Computed values

## Sr2HfTiO6 (Pmm2), +1.2% biaxial strain in the (001) plane
SevenNet-0 (machine-learned potential) results
energy relative to the unstrained cell: 3.734 meV/atom
mean in-plane stress, positive in tension: 3.687 GPa

## Ta2NbAl9 (Fmmm, no. 69), +1.6% [001] uniaxial strain
PET-OMat-S (machine-learned potential) results
energy relative to the unstrained cell: 3.119 meV/atom
uniaxial stress, positive in tension: 3.905 GPa

## Al2CS (R3m, no. 160), +1% [1-100] uniaxial strain
DFT (PBEsol) results
energy relative to the unstrained cell: 0.901 meV/atom
uniaxial stress, positive in tension: 1.887 GPa

## SnSeS (P1), -0.5% biaxial strain in the (001) plane
PET-OMat-S+D3(BJ) (machine-learned potential) results
energy relative to the unstrained cell: 0.526 meV/atom
mean in-plane stress, positive in tension: -0.708 GPa

## Hf2Zr3Ti3N8 (P2/m, no. 10), biaxially strained by -4.5% in the (001) plane
SevenNet-l3i5 (machine-learned potential) results
energy relative to the unstrained cell: 89.37 meV/atom
mean in-plane stress, positive in tension: -32.75 GPa

## HfV2TiSi8 (Cm, no. 8), biaxially strained by -0.5% in the (001) plane
MACE-MPA-0 (machine-learned potential) results
energy relative to the unstrained cell: 0.480 meV/atom
mean in-plane stress, positive in tension: -1.108 GPa

## InGaO3 (R-3, no. 148), biaxially strained by +2.4% in the (0001) plane
PET-OMAD-S+D3(BJ) (machine-learned potential) results
energy relative to the unstrained cell: 14.52 meV/atom
mean in-plane stress, positive in tension: 8.440 GPa

## TaNbAsP (Imm2), +0.5% biaxial strain in the (100) plane
SevenNet-0 (machine-learned potential) results
energy relative to the unstrained cell: 0.737 meV/atom
mean in-plane stress, positive in tension: 1.395 GPa

## vanadyl arsenate (Pmn21, no. 31), biaxially strained by -1.5% in the (001) plane
PBE+D3(BJ) results
energy relative to the unstrained cell: 1.412 meV/atom
mean in-plane stress, positive in tension: -0.918 GPa

## aluminum nitride (F-43m, no. 216), (111)-plane biaxial strain: +2%, cell clamped out of plane
PBE+D3(BJ)-ATM results
energy relative to the unstrained cell: 13.04 meV/atom
mean in-plane stress, positive in tension: 9.559 GPa

## In3P2As (Cc), -0.5% uniaxial strain along [001]
DFT (PBEsol) results
energy relative to the unstrained cell: 0.200 meV/atom
uniaxial stress, positive in tension: -0.414 GPa

## cubic diamond (carbon), biaxially strained by +3% in the (001) plane
DFT (LDA) results
energy relative to the unstrained cell: 35.52 meV/atom
mean in-plane stress, positive in tension: 32.66 GPa

## HfTiNbN3 (P-3m1, no. 164), +1.5% [0001] uniaxial strain
PET-OMat-S (machine-learned potential) results
energy relative to the unstrained cell: 1.959 meV/atom
uniaxial stress, positive in tension: 3.824 GPa

## zirconium titanate (Cm, no. 8), +1.6% strain along the [010] axis, no transverse cell relaxation
PET-OMAD-S (machine-learned potential) results
energy relative to the unstrained cell: 2.438 meV/atom
uniaxial stress, positive in tension: 3.613 GPa

## Ti3Nb2N5 (Immm), +2% biaxial strain in the (001) plane
DFT (PBEsol) results
remark: doubtful
energy relative to the unstrained cell: 13.22 meV/atom

## arsenic(III) sulfide, freestanding sheet, -2% in-plane uniaxial strain perpendicular to the shortest lattice vector
PBEsol+D3 results
energy relative to the unstrained cell: 1.818 meV/atom
uniaxial stress, positive in tension: -0.603 N/m

## BaCaTi2O6 (Pmm2, no. 25), +4.5% [010] uniaxial strain
DFT (r2SCAN) results
energy relative to the unstrained cell: 16.22 meV/atom
uniaxial stress, positive in tension: 9.326 GPa

## MnFe2Co2 (Fmmm, no. 69), biaxially strained by +1.5% in the (001) plane
MACE-MPA-0 (machine-learned potential) results
remark: doubtful: it relaxed to a cell whose proportions differ from the given one's by over 8%
energy relative to the unstrained cell: 3.664 meV/atom
mean in-plane stress, positive in tension: 3.319 GPa

## W2SSe3 (Pmn21, no. 31), biaxially strained by -0.75% in the (001) plane
MACE-MPA-0+D3(BJ) (machine-learned potential) results
energy relative to the unstrained cell: 1.654 meV/atom
mean in-plane stress, positive in tension: -1.770 GPa

## Zn2SSe (P3m1, no. 156), biaxially strained by +1.5% in the (0001) plane
Stillinger-Weber (force field) results
energy relative to the unstrained cell: 4.005 meV/atom
mean in-plane stress, positive in tension: 2.007 GPa

## B1 lanthanum antimonide, biaxially strained by +1.5% in the (001) plane
revPBE+D3(BJ)-ATM results
energy relative to the unstrained cell: 7.069 meV/atom
mean in-plane stress, positive in tension: 2.155 GPa

## ScPb2NbO6 (Pmm2, no. 25), biaxially strained by -3% in the (010) plane
MACE-MPA-0 (machine-learned potential) results
energy relative to the unstrained cell: 16.30 meV/atom
mean in-plane stress, positive in tension: -6.480 GPa

## STO (R3m, no. 160), (11-20)-plane biaxial strain: +2.25%, cell clamped out of plane
rev-vdW-DF2 results
remark: doubtful: the cells may differ in a second way, such as a distortion that only some of them made, so their differences needn't come from the stated change
energy relative to the unstrained cell: 12.72 meV/atom

## SrBaRu2O6 (Fm-3m, no. 225), biaxially strained by -1.5% in the (001) plane
SevenNet-0 (machine-learned potential) results
energy relative to the unstrained cell: 3.294 meV/atom
mean in-plane stress, positive in tension: -2.781 GPa

## MoSeTe (R3m, no. 160), biaxially strained by +2.4% in the (0001) plane
DFT (LDA) results
energy relative to the unstrained cell: 14.34 meV/atom
mean in-plane stress, positive in tension: 4.223 GPa

## disilicon dinitride oxide (Cmc21, no. 36), biaxially strained by -2.4% in the (001) plane
PET-MAD-S 1.6 (machine-learned potential) results
energy relative to the unstrained cell: 13.04 meV/atom
mean in-plane stress, positive in tension: -7.028 GPa

## Ti2CN (Pmm2, no. 25), biaxially strained by +2.4% in the (100) plane
GFN1-xTB (tight binding) results
energy relative to the unstrained cell: 16.51 meV/atom
mean in-plane stress, positive in tension: 10.20 GPa

## Ga6AsN5 (P31m, no. 157), biaxially strained by +1.2% in the (0001) plane
DFT (PBEsol) results
energy relative to the unstrained cell: 3.723 meV/atom
mean in-plane stress, positive in tension: 3.890 GPa

## B5NP4 (Cm, no. 8), -2% [010] uniaxial strain
PET-OMat-S (machine-learned potential) results
energy relative to the unstrained cell: 4.911 meV/atom
uniaxial stress, positive in tension: -7.655 GPa

## Hg3STe2 (P3m1, no. 156), +1.5% strain along the [0001] axis, no transverse cell relaxation
DFT (PBEsol) results
energy relative to the unstrained cell: 1.632 meV/atom
uniaxial stress, positive in tension: 1.129 GPa

## Hf2ZrSe6, freestanding sheet, in-plane strain: +1.5%, biaxial
SevenNet-l3i5 (machine-learned potential) results
energy relative to the unstrained cell: 4.083 meV/atom
mean in-plane stress, positive in tension: 1.024 N/m

## TiSiC2 (P3m1), -2.4% uniaxial strain along [1-100]
DFT (r2SCAN) results
remark: doubtful: it includes the strain energy of another functional's geometry
energy relative to the unstrained cell: 4.887 meV/atom